{"formula": "tetragonal Cs3MgH5", "sg": "I4/mcm", "xc": "r²SCAN + spin-orbit coupling", "energy separation of the spin-split valence bands [meV]": 0.00, "valence-band spin-splitting constant [eV Å]": 0.00, "conduction band spin-splitting energy [meV]": 0.00, "conduction band spin splitting parameter α_c [eV Å]": 0.00}
{"formula": "Rb2Mg2HF5", "sg": "P4/mmm", "xc": "r²SCAN + spin-orbit coupling", "energy separation of the spin-split valence bands [meV]": 0.00, "valence-band spin-splitting constant [eV Å]": 0.00, "conduction band spin-splitting energy [meV]": 0.00, "conduction band spin splitting parameter α_c [eV Å]": 0.00}